Computed values

| Formula | Symmetry | Method | Magnetic moment per atom [μB/atom] |
|---|---|---|---|
| tetragonal Ga₁₆Ge₈SeS₇ | I4̄ | r2SCANh | 0.0 |